First-principles data

gaseous W(CO)4(thf)⁻ (doublet, anion of: tetracarbonyl(tetrahydrofuran)tungsten) was studied in ωB97X-D3(BJ), where its shortest center-to-ligand W-C distance equals 1.930 Å, its longest center-to-ligand W–C distance equals 2.028 Å, its distance from the tungsten centre to a ligand oxygen atom equals 2.338 Å, its smallest angle between two W–C bonds at the same W atom equals 87 °, its maximum C–W–C valence angle equals 164 ° and its C-W-O bond angle (min.) equals 90 °.